First-principles data

r2SCAN on HSE06 geometries predicts that a pair made of a Ga-for-Al substitution and a Zn-for-Al substitution in wurtzite AlN (P6_3mc) (charge +1, spin 1, about Cs symmetry, nucleus: N with 3 Al at 1.87 to 1.91 Å and 1 Zn at 1.93 Å, 3.27 Å from the atom with the most spin, mean of 2 alike) has a quadrupole coupling eQVzz/h of ¹⁴N of 1.55 MHz and a net spin on the atom (in its Voronoi cell) of 0.167 electrons.

r2SCAN on HSE06 geometries predicts that a pair made of a C-for-B substitution and a C-for-B substitution in hexagonal BN (at the measured lattice, charge +1, spin 1/2, about C2v symmetry, nucleus: N with 1 C at 1.39 Å and 2 B at 1.47 to 1.48 Å, 1.39 Å from the atom with the most spin, mean of 2 alike) has a quadrupole coupling eQVzz/h of ¹⁴N of 2.69 MHz and a net spin on the atom (in its Voronoi cell) of 0.025 electrons.

r2SCAN on HSE06 geometries gives Be on Ga's site next to Mn on Ga's site in wurtzite GaN (P63mc) (charge +1, spin 1, about Cs symmetry, nucleus: N with 1 Mn at 1.83 Å and 3 Ga at 2.02 to 2.04 Å, 1.83 Å from the atom with the most spin, mean of 2 alike) a quadrupole coupling eQVzz/h of ¹⁴N of 0.96 MHz and a net spin on the atom (in its Voronoi cell) of -0.016 electrons.